[r2SCAN with HSE06 band edges] BN [F-43m, #216], Cu at an interstitial site (remark: a lower state may be missing; not converged with the cell's size; less sure for a partly filled d or f shell; the host's gap may be too narrow): transition level above valence band (+1/-1) = 4.15 eV, transition level below conduction band (+1/-1) = 1.64 eV
[r2SCAN+rVV10] a-Si3N4 with 4.3 F/nm² and 4.3 NH/nm², reaction N-H* + MoF6 → N-MoF5* + HF, 1.16 nm² cell (remark: one patch of a glass that a learned potential made; the slab has a lower form): H-F distance at the transition state (a bond that the reaction forms) = 1.10 Å, Mo-N distance at the transition state (a bond that the reaction forms) = 2.08 Å, N-H distance at the transition state (a bond that the reaction breaks) = 1.33 Å, lower bound on the transition state's imaginary frequency = 419 cm-1
[rev-vdW-DF2] F_Ti defect at a depth of 4.5 Å in Si-terminated C49-TiSi2(021), axes a < c < b, F relaxes off the site (remark: this method missed its lab check on pure metals; the real surface would probably be partly covered by its own adatoms): substitution energy (F taken from gaseous HF minus ½ H2, Ti returned to solid Ti) = 4.00 eV
[r2SCAN+rVV10] fluorinated monoclinic ZrO2(001), with 7.5 bridging F per nm², after adsorbing 3.7 HF per nm², 1.07 nm² cell: mean Bader charge before the modification (surface O bonded to 1 H of the added atoms) = -1.19 e, mean Bader charge after the modification (surface O bonded to 1 H of the added atoms) = -1.26 e, mean length of the intact back bonds to Zr before the modification (surface O bonded to 1 H of the added atoms) = 1.951 Å, mean length of the intact back bonds to Zr after the modification (surface O bonded to 1 H of the added atoms) = 2.101 Å